First-principles data

SbP₅ (space group P2₁/m), (001) surface, 10.8 Å thick | DFT (PBEsol) | near-Fermi-level density of states (DOS, window half-width ≈ 0.2 eV) 0.104 states/eV per atom
Ba₃NiO₄ (space group R3̄c) | DFT (r2SCAN) | length of lattice vector a 7.825 angstrom | lattice parameter c 16.68 angstrom
MgZr₄InC₂ (space group P6̄m2) | DFT (r2SCAN) | length of lattice vector a 3.346 angstrom | lattice parameter c 15.50 angstrom
Ca4Nb4Sn3Ge (space group Amm2) | HISS | theoretical band-gap energy 0.0 eV